DFT results

Crystal	System	Functional	Result
[Ti(C₂H₄NO₂)(OH)₃(H₂O)] in aqueous solution	distorted octahedral, singlet, ligand bound by 1 O on N and 1 carbonyl O, protonated at amide N; ligand, in any protonation state: acetohydroxamate	B3LYP-D4/C-PCM with no outer waters	bond length from Ti to the ligand's O on N 1.999 Å; bond length from Ti to the ligand's carbonyl O 2.128 Å; Ti–O distance to the hydroxido ligand 1.854 Å; Ti–OH₂ distance 2.319 Å
[Ti(NH₂O)(OH)₃(H₂O)] in aqueous solution	roughly octahedral, singlet, ligand bound by 1 O on N and 1 amine N; ligand, in any protonation state: hydroxylamine	B3LYP-D4/C-PCM with no outer waters	bond length from Ti to the ligand's O on N 1.905 Å; r(Ti–N_amine) 2.111 Å; shortest Ti–OH bond length 1.836 Å; longest Ti–OH bond length 1.860 Å; Ti–OH₂ distance 2.581 Å